Within r2SCAN, tetragonal Ca1 Mn1 P2 Ru1 [No. 119] is found to have a first-neighbor distance r(Mn–P) of 2.36 Å, a first-neighbor distance r(Ru–P) of 2.36 Å and a first-neighbor distance r(Ca–P) of 3.05 Å.
Within r²SCAN+rVV10, CsRb3Np2Te6 [C2/m] is found to have an average volume of cesium atoms by Bader partitioning of 38.6 Å^3, an average volume of rubidium atoms by Bader partitioning of 31.6 Å^3, an average volume of neptunium atoms by Bader partitioning of 23.5 Å^3 and an average volume of tellurium atoms by Bader partitioning of 52.6 Å^3.